Simulation summary

We ran PBEsol with a finer k-mesh on r2SCAN+rVV10 geometries on an MFM capacitor at V = 0 (film: Pca21 Hf0.5Zr0.5O2 (001), both electrodes: W (110)) (8 cation planes thick, ordered alloy, bcc W strained to fit the film, abrupt single-domain model, polarization counted from cubic fluorite, with 1/2 O removed and 1/2 N added for each outermost cation at its top interface, at the bottom electrode) (remark: the same calculation in r2SCAN+rVV10 missed its lab check; includes any change in the interface's bonding) and found that its change in the electron barrier on polarization switching (pointing away from the electrode minus toward it) is -0.36 eV.